When the reaction Ru(dmbd)(CO)3* → Ru(CH3C(CH)C(CH2)CH3)(CO)3* + H* on Ru(0001) precovered with 0.6 dmbd per nm² (1.59 nm² cell, dmbd: 2,3-dimethylbutadiene) is calculated with rev-vdW-DF2 (remark: this method missed its lab check on clean surfaces' barriers; DFT didn't follow the whole path), the saddle-point energy with respect to the gaseous reactant is -3.72 eV and the transition-state energy relative to that on the clean surface, both referenced to the gas phase is -0.23 eV. We ran optB88-vdW//rev-vdW-DF2 on the dissociation of adsorbed MoOCl4 into adsorbed MoCl4 and O on Mo(111) (remark: the same calculation in rev-vdW-DF2 missed its lab check; it probably has a faster way to split; only an estimate, as no saddle converged; a reactant or product has no intact minimum) and found that its saddle-point energy with respect to the gaseous reactant is -6.12 eV. When SiCl2(ads) → SiCl(ads) + Cl(ads) on Rh(111) at a CO precoverage of 7.9 nm⁻² (supercell area of 1.01 nm²) is calculated with optB88-vdW//rev-vdW-DF2 (remark: the same calculation in rev-vdW-DF2 missed its lab check on clean surfaces' barriers; any barrier to entering the layer is left out), the saddle-point energy with respect to the gaseous reactant is -2.42 eV.